Computed values

Ge2SSe (space group R-3m) was studied in PET-OMAD-S (machine-learned potential), where its volume equals 20.2 Å³ per atom. Within rev-vdW-DF2, Sn2Ge2SSe3 (space group Pm) (+3.6% [010]/[001] shear strain) (remark: doubtful) is found to have a mean electron effective mass of 0.22 electron masses. lanthanum yttrium oxide (LaYO3) (space group P3m1) (at a pressure of 20 GPa) was studied in LDA (VWN), where its calculated smallest direct gap equals 4.243 eV. Within rVV10, ScBN2 (space group P-6m2) is found to have a formation energy of 0.22 eV per atom. PtNi3SiGe3 (space group Pm) (ε_biax = -0.8% in the (001) plane) was studied in PBEsol, where its density of states within about 0.2 eV of the Fermi level equals 0.322 states/eV per atom, its energy relative to the unstrained cell equals 1.373 meV/atom and its mean in-plane stress, positive in tension equals -1.965 GPa. Within RPBE, NiSi (space group P63/mmc) (remark: doubtful: it includes the strain energy of another functional's geometry) is found to have a formation energy of -0.34 eV per atom. Experimentally, NiSi (Pnma) has a formation enthalpy of -20.6 kcal/mol (298 K). Within PBEsol, titanium nitride (TiN) is found to have a formation energy of -1.96 eV per atom. As measured, it has a formation enthalpy of -336.6 kJ/mol (NaCl type). Within PBE, ruthenium nickel silicide (RuNi3Si4) (space group Pm) is found to have a volume of 12.6 Å³ per atom. Within PBE+U, iron vanadium oxide (Fe4V2O9) (space group P21/c) is found to have a volume of 11.7 Å³ per atom. titanium ruthenium oxide (TiRuO4) (space group P-421m) (-0.5% [001] uniaxial strain) was studied in r²SCAN, where its volume equals 10.4 Å³ per atom. Within LDA, TeSe5 (space group C2) (C2 chemical order, 17% hetero-pairs) (remark: doubtful: it includes the strain energy of another functional's geometry) is found to have a formation energy of 0.01 eV per atom. Within PBEsol, tantalum vanadium selenide (TaVSe5) (space group Pm) is found to have a density of states within about 0.2 eV of the Fermi level of 0.655 states/eV per atom. Within PBE, mercury zinc telluride (HgZnTe2) (space group P3m1) is found to have a lattice constant a of 4.525 Å, a lattice constant c of 7.471 Å, a density of 6.533 g/cm³, a mean distance to the nearest neighbour of 2.737 Å, a shortest distance from Te to its first shell of neighbours of 2.684 Å and a longest distance from Te to its first shell of neighbours of 2.854 Å. MgZnO2 (space group Cm) (-1.5% biaxial strain in the (001) plane) was studied in PBEsol (remark: without LO-TO splitting), where its highest zone-center phonon frequency equals 555 cm⁻¹. Within PBEsol, Ba3RhNbO7 (space group I4mm) (-1.2% biaxial strain in the (100) plane) is found to have a volume of 14.4 Å³ per atom. strontium titanium niobium oxide (Sr2TiNbO6) (space group P4/mmm) was studied in r²SCAN, where its formation energy equals -3.29 eV per atom.